Computed values

Task: estimate the HSE03+SOC result for the (110) facet of CaMgLa2 in P4/mmm, tetragonal (film thickness 8.5 Å).
Answer: electron work function 2.86 eV

Task: estimate the r²SCAN result for the (10-10) facet of Pt2PdTe6 in P-31m, trigonal (film thickness 12.1 Å).
Answer: N(E) within ~0.2 eV of EF 0.451 states/eV per atom

Task: estimate the HSE06 result for Pt2Sn3 in R-3c, rhombohedral (remark: doubtful).
Answer: N(E) within ~0.2 eV of EF 0.266 states/eV per atom

Q: What does MS0 give for Ag3In2Sb2 in P-1, triclinic?
A: The calculated electronic band gap is 0.00 eV.

Task: estimate the HSE06 result for La3PtCu in C2/m, monoclinic.
Answer: N(E) within ~0.2 eV of EF 0.756 states/eV per atom

Task: estimate the PBEsol result for the (0001) facet of Rh2Pd3 in R-3m, rhombohedral (film thickness 11.1 Å).
Answer: surface energy σ 2.77 J/m^2

Task: estimate the r2SCAN-L result for SrAl4Ga2 in Pmm2, orthorhombic.
Answer: N(E) within ~0.4 eV of EF 0.289 states/eV per atom

Q: What does rMS-RPBEl give for C2NH8Br in P21/m?
A: The calculated widest DOS gap near the Fermi level EF is 5.767 eV and the calculated energy gap between occupied and unoccupied states is 5.767 eV.

Task: estimate the BEEF-vdW result for SrZn2InGa in I4mm, tetragonal.
Answer: N(E) within ~0.2 eV of EF 0.350 states/eV per atom

Task: estimate the r2SCAN+SOC result for the (100) surface of PdGa3 in Cmcm (6.8 Å film) (remark: doubtful).
Answer: N(E) within ~0.2 eV of EF 0.284 states/eV per atom

Q: What does HSEsol give for C substituting for B in Pt3B2 in R-3c (1 in 16)?
A: The N(E) within ~0.4 eV of EF is 0.126 states/eV per atom.

Task: estimate the PBEsol result for the (11-20) facet of Hf3Co2NiSi3 in P3m1, trigonal (film thickness 3.9 Å).
Answer: electron work function 3.55 eV

Task: estimate the rev-vdW-DF2 result for a substitutional Si impurity at the Mn site (Si_Mn) in G-phase MnAl12 (1 out of 4).
Answer: N(E) within ~0.4 eV of EF 0.398 states/eV per atom

Q: What does HSE06 give for USiSe in I4/mmm, tetragonal?
A: The magnetic moment is 0.68 μB/atom.

Task: estimate the r²SCAN result for Lu2Pt in Pnma, orthorhombic.
Answer: cell length a 6.961 Å, lattice parameter b 4.654 Å, unit-cell parameter c 8.554 Å, mass per unit volume 13.06 g/cm³, average nearest-neighbor distance 2.787 Å and shortest interatomic distance 2.777 Å

Q: What does r2SCAN+rVV10 give for Ca4Ta4SO13 in Pmma, orthorhombic (well-separated dopants) (remark: doubtful: it includes the strain energy of another functional's geometry)?
A: The pair association energy (negative favors association) is 0.416 eV.